First-principles data

MgPdAu6 [Fmmm] was studied in PBEsol, where its θD from elastic constants equals 196.4 K.

Within PBEsol, SrPb2F6 [#71] is found to have a θD from elastic constants of 259.6 K.

BeZn3SeTe3 [Cm] was studied in r2SCAN, where its θD from elastic constants equals 259.0 K.

Within PET-OMat-S (machine-learned potential), Ag3Br5 [#12] is found to have a θD from elastic constants of 114.8 K.

ordered PbS0.6Se0.4 [#12] was studied in PBEsol, where its θD from elastic constants equals 219.8 K.

Sc5Sb4S [#71] was studied in MACE-MPA-0 (machine-learned potential), where its θD from elastic constants equals 324.1 K.

Ge2N2S [#36] was studied in SevenNet-0 (machine-learned potential), where its θD from elastic constants equals 396.7 K.

Within SOGGA, ZrPd3 [#139] is found to have a θD from elastic constants of 367.7 K.

Within PBEsol, Ti8C2N3 [C2/m] is found to have a θD from elastic constants of 701.6 K.

PtCu3 [Fmmm] was studied in r2SCAN, where its θD from elastic constants equals 304.2 K.

LaYMg5Cd [#123] was studied in SevenNet-0 (machine-learned potential), where its θD from elastic constants equals 208.5 K.

Within PBEsol, Mg4La2AuAg [#38] is found to have a θD from elastic constants of 242.0 K.

ZnIn2SnN4 [#25] was studied in MACE-MPA-0 (machine-learned potential), where its θD from elastic constants equals 382.0 K.

Within MACE-MPA-0+D3(BJ) (machine-learned potential), ordered Cd2Si0.5Ge0.5Se4 [#38] is found to have a θD from elastic constants of 166.5 K.

Within PET-MAD-S 1.6+D3(BJ) (machine-learned potential), ordered InAs0.4Sb0.6 [#8] is found to have a θD from elastic constants of 205.6 K.

FePtCo2Mn8 [#6] was studied in r2SCAN (remark: doubtful), where its θD from elastic constants equals 290.8 K.

LiBa3SrB3N6 [#166] was studied in PET-OMAD-S (machine-learned potential), where its θD from elastic constants equals 365.9 K.

Within PBEsol, CaCdPH [P63mc] is found to have a θD from elastic constants of 375.7 K.

Within MACE-MPA-0 (machine-learned potential), TiTeSe4O12 [P-1] is found to have a θD from elastic constants of 286.7 K.

ordered Hf0.5Zr0.5WC2 [#12] was studied in PBEsol, where its θD from elastic constants equals 609.4 K.

Within PET-OMat-S (machine-learned potential), ZrMn6AlInSn4 [#187] is found to have a θD from elastic constants of 370.4 K.

Within PBEsol, LaYAgAl [P4mm] is found to have a θD from elastic constants of 240.3 K.

Within EAM (force field), NiPd3Ti4 [#8] (remark: doubtful) is found to have a θD from elastic constants of 291.6 K.

Within PBEsol, Rh2CoSe6 [#12] is found to have a θD from elastic constants of 350.1 K.